RPA@PBEsol//r2SCAN+rVV10 predicts that AlCl₃ on fluorinated α-Al₂O₃(0001) with 15.3 bridging F/nm² (coverage 0.73 per nm², intact) (remark: not checked against measurements; counts from the monomer, though the vapour can be largely dimers) has an adsorbate binding energy E<sub>b</sub> (more negative = stronger binding) of -0.23 eV.